manganese(III) arsenate (MnAsO<sub>4</sub>) (space group #14), 300 K by r²SCAN+U → lattice thermal conductivity within one 100 nm grain (a) 3.0 W/(m K), lattice thermal conductivity within one 100 nm grain (b) 2.7 W/(m K), lattice thermal conductivity within one 100 nm grain (c) 3.3 W/(m K)
GaTeCl (space group #58), 300 K by r²SCAN+rVV10 → lattice thermal conductivity within one 100 nm grain (a) 1.7 W/(m K), lattice thermal conductivity within one 100 nm grain (b) 0.45 W/(m K), lattice thermal conductivity within one 100 nm grain (c) 2.5 W/(m K)
Ba<sub>2</sub>FeInO<sub>5</sub> (space group #74), 300 K by r²SCAN+U → lattice thermal conductivity within one 100 nm grain (a) 2.8 W/(m K), lattice thermal conductivity within one 100 nm grain (b) 1.4 W/(m K), lattice thermal conductivity within one 100 nm grain (c) 1.9 W/(m K)
LaNiO<sub>2</sub>(O<sub>2</sub>) (space group #2), 600 K by r²SCAN+U → lattice thermal conductivity within one 100 nm grain (a) 3.0 W/(m K), lattice thermal conductivity within one 100 nm grain (b) 2.9 W/(m K), lattice thermal conductivity within one 100 nm grain (c) 2.3 W/(m K)
SrSiF (space group R-3m), at 600 K by r²SCAN → lattice thermal conductivity within one 100 nm grain (a) 3.3 W/(m K), lattice thermal conductivity within one 100 nm grain (b) 3.3 W/(m K), lattice thermal conductivity within one 100 nm grain (c) 1.6 W/(m K)
SiNF (space group #31), 600 K by r²SCAN+rVV10 → lattice thermal conductivity within one 100 nm grain (a) 21 W/(m K), lattice thermal conductivity within one 100 nm grain (b) 1.7 W/(m K), lattice thermal conductivity within one 100 nm grain (c) 16 W/(m K)
Ba<sub>3</sub>LaS<sub>4</sub> (space group #13), 600 K by r²SCAN+rVV10 (remark: metallic, and in good metals electrons carry most of the heat; the lattice part leaves out scattering by electrons, so may be too high) → lattice thermal conductivity within one 100 nm grain (a) 2.4 W/(m K), lattice thermal conductivity within one 100 nm grain (b) 2.3 W/(m K), lattice thermal conductivity within one 100 nm grain (c) 2.6 W/(m K)
AgAsO2 (space group C2), at 300 K by r²SCAN → lattice thermal conductivity within one 100 nm grain (a) 0.90 W/(m K), lattice thermal conductivity within one 100 nm grain (b) 1.1 W/(m K), lattice thermal conductivity within one 100 nm grain (c) 1.1 W/(m K)
FeAsO4 (space group P-1), at 300 K by r²SCAN+U → lattice thermal conductivity within one 100 nm grain (a) 4.7 W/(m K), lattice thermal conductivity within one 100 nm grain (b) 4.9 W/(m K), lattice thermal conductivity within one 100 nm grain (c) 7.4 W/(m K)
SbO(PO<sub>4</sub>) (space group #15), 600 K by r²SCAN → lattice thermal conductivity within one 100 nm grain (a) 2.4 W/(m K), lattice thermal conductivity within one 100 nm grain (b) 2.1 W/(m K), lattice thermal conductivity within one 100 nm grain (c) 3.2 W/(m K)
Pr<sub>3</sub>UO<sub>6</sub>Cl<sub>3</sub> (space group #176), 600 K by r²SCAN → lattice thermal conductivity within one 100 nm grain (a) 0.76 W/(m K), lattice thermal conductivity within one 100 nm grain (b) 0.76 W/(m K), lattice thermal conductivity within one 100 nm grain (c) 1.5 W/(m K)
LaAlTeO<sub>6</sub> (space group #163), 300 K by r²SCAN → lattice thermal conductivity within one 100 nm grain (a) 6.0 W/(m K), lattice thermal conductivity within one 100 nm grain (b) 6.0 W/(m K), lattice thermal conductivity within one 100 nm grain (c) 4.3 W/(m K)
CuRuF<sub>6</sub> (space group #2), 600 K by r²SCAN → lattice thermal conductivity within one 100 nm grain (a) 2.6 W/(m K), lattice thermal conductivity within one 100 nm grain (b) 1.9 W/(m K), lattice thermal conductivity within one 100 nm grain (c) 3.5 W/(m K)
Mg2RuH4 (space group Cmcm), at 300 K by r²SCAN → lattice thermal conductivity within one 100 nm grain (a) 4.2 W/(m K), lattice thermal conductivity within one 100 nm grain (b) 4.5 W/(m K), lattice thermal conductivity within one 100 nm grain (c) 6.1 W/(m K)
CuZrTiO<sub>5</sub> (space group #19), 300 K by r²SCAN → lattice thermal conductivity within one 100 nm grain (a) 3.1 W/(m K), lattice thermal conductivity within one 100 nm grain (b) 2.9 W/(m K), lattice thermal conductivity within one 100 nm grain (c) 2.1 W/(m K)
AgRu(PO<sub>4</sub>)<sub>2</sub> (space group #12), 600 K by r²SCAN → lattice thermal conductivity within one 100 nm grain (a) 1.4 W/(m K), lattice thermal conductivity within one 100 nm grain (b) 2.2 W/(m K), lattice thermal conductivity within one 100 nm grain (c) 1.0 W/(m K)
Ca<sub>2</sub>HfSnN<sub>4</sub> (space group #10), 300 K by r²SCAN → lattice thermal conductivity within one 100 nm grain (a) 5.2 W/(m K), lattice thermal conductivity within one 100 nm grain (b) 8.4 W/(m K), lattice thermal conductivity within one 100 nm grain (c) 3.4 W/(m K)
SrPdO<sub>3</sub> (space group #63), 300 K by r²SCAN → lattice thermal conductivity within one 100 nm grain (a) 26 W/(m K), lattice thermal conductivity within one 100 nm grain (b) 7.2 W/(m K), lattice thermal conductivity within one 100 nm grain (c) 12 W/(m K)
saltonseaite (K3NaMnCl6) (space group R-3c), at 300 K by r²SCAN+U+rVV10 → lattice thermal conductivity within one 100 nm grain (a) 0.72 W/(m K), lattice thermal conductivity within one 100 nm grain (b) 0.72 W/(m K), lattice thermal conductivity within one 100 nm grain (c) 0.89 W/(m K)
W6PCl17 (space group C2), at 300 K by r²SCAN+U+rVV10 → lattice thermal conductivity within one 100 nm grain (a) 0.56 W/(m K), lattice thermal conductivity within one 100 nm grain (b) 0.38 W/(m K), lattice thermal conductivity within one 100 nm grain (c) 0.84 W/(m K)
VAs2O7 (space group P21), at 600 K by r²SCAN+U → lattice thermal conductivity within one 100 nm grain (a) 1.9 W/(m K), lattice thermal conductivity within one 100 nm grain (b) 1.4 W/(m K), lattice thermal conductivity within one 100 nm grain (c) 1.5 W/(m K)
CsAgO (space group #139), 300 K by r²SCAN+rVV10 → lattice thermal conductivity within one 100 nm grain (a) 1.1 W/(m K), lattice thermal conductivity within one 100 nm grain (b) 1.1 W/(m K), lattice thermal conductivity within one 100 nm grain (c) 1.4 W/(m K)
Zr<sub>2</sub>Pd<sub>2</sub>InBi (space group #122), 300 K by r²SCAN → lattice thermal conductivity within one 100 nm grain (a) 3.8 W/(m K), lattice thermal conductivity within one 100 nm grain (b) 3.8 W/(m K), lattice thermal conductivity within one 100 nm grain (c) 3.6 W/(m K)
InSbS<sub>4</sub> (space group #74), 300 K by r²SCAN → lattice thermal conductivity within one 100 nm grain (a) 3.3 W/(m K), lattice thermal conductivity within one 100 nm grain (b) 2.5 W/(m K), lattice thermal conductivity within one 100 nm grain (c) 2.3 W/(m K)
MgRu<sub>2</sub>O<sub>6</sub> (space group #162), 600 K by r²SCAN → lattice thermal conductivity within one 100 nm grain (a) 2.5 W/(m K), lattice thermal conductivity within one 100 nm grain (b) 2.5 W/(m K), lattice thermal conductivity within one 100 nm grain (c) 1.6 W/(m K)
Rb<sub>2</sub>NaMnF<sub>6</sub> (space group #139), 300 K by r²SCAN+U → lattice thermal conductivity within one 100 nm grain (a) 1.4 W/(m K), lattice thermal conductivity within one 100 nm grain (b) 1.4 W/(m K), lattice thermal conductivity within one 100 nm grain (c) 1.5 W/(m K)
Sr<sub>6</sub>ScAl(BO<sub>3</sub>)<sub>6</sub> (space group #148), 300 K by r²SCAN → lattice thermal conductivity within one 100 nm grain (a) 2.0 W/(m K), lattice thermal conductivity within one 100 nm grain (b) 2.0 W/(m K), lattice thermal conductivity within one 100 nm grain (c) 2.6 W/(m K)
ZnAlAsS (space group R3m), at 300 K by r²SCAN → lattice thermal conductivity within one 100 nm grain (a) 8.1 W/(m K), lattice thermal conductivity within one 100 nm grain (b) 8.1 W/(m K), lattice thermal conductivity within one 100 nm grain (c) 6.7 W/(m K)
MgHfN<sub>2</sub> (space group #141), 600 K by r²SCAN → lattice thermal conductivity within one 100 nm grain (a) 3.9 W/(m K), lattice thermal conductivity within one 100 nm grain (b) 3.9 W/(m K), lattice thermal conductivity within one 100 nm grain (c) 3.3 W/(m K)
HfO2 (space group Pmn21), at 600 K by r²SCAN → lattice thermal conductivity within one 100 nm grain (a) 4.8 W/(m K), lattice thermal conductivity within one 100 nm grain (b) 3.9 W/(m K), lattice thermal conductivity within one 100 nm grain (c) 4.9 W/(m K)
barium tritelluride (BaTe<sub>3</sub>) (space group #113), 300 K by r²SCAN+rVV10 → lattice thermal conductivity within one 100 nm grain (a) 0.62 W/(m K), lattice thermal conductivity within one 100 nm grain (b) 0.62 W/(m K), lattice thermal conductivity within one 100 nm grain (c) 0.83 W/(m K)
Ba<sub>3</sub>MgUS<sub>6</sub> (space group #167), 600 K by r²SCAN+rVV10 → lattice thermal conductivity within one 100 nm grain (a) 0.81 W/(m K), lattice thermal conductivity within one 100 nm grain (b) 0.81 W/(m K), lattice thermal conductivity within one 100 nm grain (c) 1.1 W/(m K)